Calculated properties

Crystal & Symmetry & Case & Functional & Cleavage energy [J/m2] \\
\hline
cadmium chloride & R$\bar{3}$m, rhombohedral & nanosheet, N = 4 layers & PBE+D4 & 0.2 \\
TiS2 & P-3m1 & sheet, 3 layers & PBE+D3(BJ) & 0.6 \\
monoclinic indium monoselenide & C2/m, monoclinic & nanosheet, layer number N = 1 & MACE-MPA-0+D3(BJ) (machine-learned potential) & 0.5 \\
delta-gallium selenide & P6$_{3}$mc, hexagonal & nanosheet, N = 4 layers & r2SCAN+D3(BJ) & 0.3 \\